Crystal; Case; Theory; Remark; Ground-state N partial charge from intrinsic atomic orbitals [e]
Al0.25Ga0.75N capped with Si3N4 on its polar surfaces; "N atom (bonded to 1 Si at 1.84 Å, 1 Al at 1.91 Å and 2 Ga at 1.98 to 2.06 Å; 5.1 Å from the defect's centre; 0.7 Å into the Al0.25Ga0.75N from the interface at the N face (000-1) of Al0.25Ga0.75N) at an N vacancy (charge +3; 1.8 Å into the amorphous Si3N4 from the interface at the N face (000-1) of Al0.25Ga0.75N) in a stack"; HSE06 hybrid DFT; one small model of the interface; -0.94
Si3N4/Si(111) interface; "N atom (bonded to 2 Si at 1.66 to 1.67 Å with an angle of 124°; 0.0 Å from the defect's centre; 0.8 Å into the amorphous Si3N4 from the interface) at an N dangling bond (backed by two Si) (charge 0; spin moment 1 μB; 0.8 Å into the amorphous Si3N4 from the interface) in a stack"; HSE06 hybrid DFT; "one small model of the interface; not converged with the cell's size"; -1.03